DFT results

Crystal & Symmetry & System & Functional & Nearest-neighbor distance of Fe at the dislocation core, charge state 0 [Å] & Löwdin charge on Fe at the dislocation core in charge state 0 [e] & Hirshfeld magnetic moment of Fe at the dislocation core in charge state 0 [μ_B] & Separation between the most favourable binding site and the centre of the dislocation core in charge state 0 [Å] & Excess Voronoi volume, in the undecorated dislocation core, of the lowest-energy site for defect charge 0 [%] \\
\hline
gallium nitride GaN & P6$_{3}$mc, hexagonal & Fe_Ga at an a-type edge threading dislocation, Burgers vector 1/3⟨11-20⟩, line along [0001], glide plane (1-100), core structure: 8 ring, one defect per 10.4 Å of line & r²SCAN & 1.82 & 1.46 & 3.71 & 0.4 & 6.8 \\